According to r2SCAN+rVV10, a cubic copper tantalum selenide (110)/palmierite-type barium orthovanadate (01-12) stack has a work of separation of 0.80 J/m² and an interface dipole of 2.54 eV.
According to r2SCAN+U+rVV10, triclinic NiCO5 [#1] has a theoretical least direct gap of 1.92 eV.
At the r2SCAN with HSE06 band edges level, the point defect Ba(i) in orthorhombic TiBaO3 [#20] shows a transition level above valence band (+2/+1) of 3.14 eV and a transition level below conduction band (+2/+1) of 0.47 eV.
At the DFT (r2SCAN) level, MgRh2IrB [P4/mmm] shows a quadrupole coupling size (B) of 0.336 MHz and a highest NQR line (B) of 0.168 MHz.